First-principles data

crystal & symmetry & case & functional & computed energy gap [eV] \\
\hline
(1 0 0)-oriented tetragonal WZnAl2 surface & #119 & thickness t = 3.7 Å & HSEsol & 0.00 \\